Calculated properties

Formula; Symmetry; System; Theory; Remark; Result
bcc Mo(001)/N/bcc Mo(001) junction with 6.7 N atoms per nm²; -; stack given from the bottom upwards, close-packed rows aligned; PBEsol + Landauer transport; "the same calculation in r2SCAN missed its lab check on sharp joins of pure metals; an idealized interface"; "resistance-area product 1.11 fΩ m²; mean electron reflection probability 58.7 %; Landauer conductance per unit cross-sectional area 0.5268 ×10¹⁵ S/m²"
Pt2Si; I4/mmm; in shear on (011) along [100], other stresses relaxed; r2SCAN; -; minimum eigenvalue of the acoustic tensor at 8.3% shear strain 17.7 GPa
extra O atom at an interstitial site near the amorphous HfO2/amorphous In2O3 interface; -; 2.9 Å deep in a-In2O3 from interface 2, 1 Hf + 2 In bonded in charge state +1, 4 In bonded in charge state -2; HSE06; one site in one model; "integrated spin density in charge state -2 0.00 Bohr magnetons; O–In bond length, the shortest bond of the O atom, in charge state -2 2.022 Å; IAO charge of the O atom, charge state -2 -0.81 e"
Q³ α-cristobalite SiO2(101) surface (4.9 SiOH nm⁻²); -; "band of the C-C stretch of CH3 bonded to C (mixed with the torsion of OH bonded to Si; the lower in wavenumber of 2 such; one mode per cell) at the reacting site after the step O-HfCl3* + tBuOH → O-HfCl2(OtBu)* + HCl (earlier: HfCl4 binds at O-H and loses Cl as HCl), 1.6 nm² surface cell"; rev-vdW-DF2; the product may have lower forms; mean length of the bonds involved in the stretch 1.528 Å
monoclinic zirconia; -; niobium on the zirconium site paired with lanthanum on the zirconium site (Nb(Zr)–La(Zr)), charge +1, spin 1/2, about C1 symmetry, nucleus: Nb with 7 O at 1.87 to 2.30 Å, part of the defect, 4.65 Å from the atom with the most spin; HSE06; "not checked against measurements; a lower, rearranged state exists; the sign means little, as η is near 1"; "⁹³Nb NQCC -76.9 MHz; EFG asymmetry parameter η 0.94"
bare monoclinic HfO2(-111); -; "surface O atom (bonded to 3 Hf, and to Hf of the adsorbate; 0.3 Å below the adsorbate-free surface's top heavy atom) beside intact adsorbed HfI4, coverage 0.76 per nm²"; PBEsol ΔSCF on r²SCAN+rVV10 geometries; its lab check passed, but had no case like this; "O 1s binding energy (referenced to the vacuum level of the adsorbate-free surface, calibrated to one measured line) 535.64 eV; O 1s chemical shift referenced to the substrate's own O 1s line -0.01 eV"
4H-silicon carbide; -; carbon vacancy paired with a silicon-on-carbon antisite (V(C)–Si(C)), energetically preferred configuration in each charge state; DD-r²SCAN; not checked against measurements; "lowest principal value of the elastic dipole tensor for q = +1, E_F = E_VBM (positive = expansive) 8.5 eV; middle eigenvalue of the elastic dipole tensor, charge state +1, E_F at the valence band maximum (positive for lattice expansion) 20.0 eV; most positive principal value of the elastic dipole tensor for charge state +1, Fermi level pinned at the VBM (positive for an expansive defect) 30.1 eV"
the gas-phase dissociative electron attachment e⁻ + SiPhF2 → SiF2⁻ + Ph; -; -; CCSD(T)//ωB97X-D3(BJ); not checked against measurements; thermochemical onset at 0 K 1.93 eV
gas-phase dissociative ionization e⁻ + Re(NMe2) → Re + NMe2⁺ (rearranged) + 2 e⁻; -; -; B2GP-PLYP-D3(BJ)//ωB97X-D3(BJ); not checked against measurements; thermochemical onset at 0 K 8.06 eV
HfZrO4; Pc; Al on Zr's site next to interstitial H, polar orthorhombic phase, Hf and Zr in alternate (001) planes, charge +1, spin 1/2, about C1 symmetry, nucleus: O with 2 Zr at 2.09 to 2.21 Å, 1 Hf at 2.19 Å and 1 O at 2.28 Å, 2.28 Å from the atom with the most spin; PBEsol on HSE06 geometries; a lower, rearranged state exists; "isotropic ¹⁷O hyperfine constant A_iso -36.5 MHz; A_dip(¹⁷O) (A∥ = A_iso + 2A_dip) -52.3 MHz; quadrupolar coupling constant χ of oxygen-17 -4.35 MHz; N↑ − N↓ in the atom's Voronoi cell 0.337 electrons"
bare (001) surface of the monoclinic polymorph of WO3; -; ordered monolayer of the carboxylic acid C12H22O2 (R-COOH → RCOO* + H*, R = undec-10-enyl, H* on a surface anion); optB88-vdW on rev-vdW-DF2 geometries; "this kind of calculation missed its lab check; at one density or more, protons moved, so the layer isn't quite the equation's product"; surface coverage giving the lowest energy per molecule, out of 1.84 and 3.69 3.69 molecules/nm²
a-GaZnO (Ga:Zn = 5:1); -; "Ga atom (bonded to 5 O; to 4 O without the defect; 2.45 Å from the defect) at interstitial H (charge -1; as a hydroxyl; nearest metals Ga at 2.4 Å, Ga at 2.5 Å, Ga at 2.5 Å, Ga at 2.7 Å and Ga at 2.9 Å)"; r2SCAN; "such values missed their lab check; a learned potential made the glass; metals trap two of the electrons; includes a lasting rearrangement of the glass"; "gallium-71 quadrupolar coupling C_Q 13.4 MHz; EFG asymmetry parameter η 0.68"
a-GaZnO (Ga:Zn = 1:1); -; "O atom (bonded to 2 Ga and 1 Zn; 2.53 Å from the defect) at an O vacancy holding two H (charge 0; as two H on metals; the missing O was bonded to 2 Ga and 1 Zn; nearest metals Ga at 1.8 Å, Ga at 1.9 Å, Zn at 2.4 Å, Zn at 2.6 Å and Ga at 3.4 Å)"; r2SCAN; "such values missed their lab check; a learned potential made the glass; includes a lasting rearrangement of the glass"; "electric quadrupole coupling constant C_Q of the O-17 nucleus 4.42 MHz; EFG asymmetry parameter η 0.71"
Cl abstraction from adsorbed SiCl2N(C(CH3)(NCH(CH3)2))(CH(CH3)2) to give adsorbed SiClN(C(CH3)(NCH(CH3)2))(CH(CH3)2) and adsorbed Cl on the Ni/Si-terminated NiSi(010) surface (axes b < a < c); -; -; rev-vdW-DF2; not checked against measurements; ΔE_r (each adsorbed species calculated separately) -0.35 eV
adsorbate-free Ta(110); -; "Ga atom (in C2H6Ga; bonded to 2 C, and to 4 Ta of the surface) of the adsorbed product of the step GaMe3 → GaMe2* + Me*, adsorption density 0.81 nm⁻²"; r²SCAN ΔSCF on r²SCAN+rVV10 geometries; "its lab check passed, but had no case like this; its calibration, in a metal, may not carry over; the product may have lower forms"; Ga 2p3/2 core-level binding energy (CLBE, Fermi-level reference, aligned to one measured peak) 1116.14 eV
AlSb; F-43m; Sb vacancy at the Al core of the 30° Shockley partial, Burgers vector 1/6⟨112⟩, line along ⟨110⟩, glide plane (111), core structure: glide set, with its core atoms paired along the line, one defect per 17.5 Å of line; r2SCAN; -; "distance of the lowest-energy site from the dislocation core centre, charge state -1 2.5 Å; excess Voronoi cell volume in the defect-free core at its preferred segregation site (charge state -1) 0.7 %"